Computed values

LaZn3Si (No. 42) by DFT (PBEsol) → Debye temperature from elastic wave velocities 375.8 K
Ag13In3 (No. 38), Hg at the In position (next to 11 Ag and 1 In), 1/6 substitution by r2SCAN+SOC (remark: doubtful) → average DOS within approximately ±0.4 eV of the Fermi level 0.252 states/eV per atom